Simulation summary

Q: What does PBEsol on r2SCAN geometries give for Se on Ti's site at the top of the slip by 1/3[-12-10] on (10-10) in Ti (P63/mmc) (remark: not checked against measurements)?
A: The segregation energy at the site closest to the fault plane (negative = bound) is 0.225 eV and the E_seg at the most stable site near the fault, negative for binding is -0.477 eV.

Q: What does RPBE on rescaled rev-vdW-DF2 geometries give for Sn-substituted NiAl(100) (Al-terminated, one Al → Sn, site depth 2.9 Å) (remark: the same calculation in rev-vdW-DF2 missed its lab check on pure metals)?
A: The segregation energy E_seg with respect to the same type of site at a depth of 5.7 Å (negative if this site is favoured) is -0.11 eV.

Q: What does r2SCAN give for Se solute atom at an Os lattice site near the I2 SF on (0001) of Os (P6₃/mmc) (remark: not checked against measurements; the reference site may not be converged)?
A: The segregation energy at the site closest to the fault plane (negative = bound) is -0.874 eV.

Task: estimate the BEEF-vdW on rescaled rev-vdW-DF2 geometries result for one ruthenium atom incorporated on the silicon sublattice of ScSi at 0.4 Å below the scandium-terminated (010) face (c < a < b setting) (remark: the same calculation in rev-vdW-DF2 missed its lab check on pure metals; reference state: run without spin, though it may be magnetic).
Answer: segregation energy E_seg with respect to the same type of site at a depth of 5.4 Å (negative if this site is favoured) -0.20 eV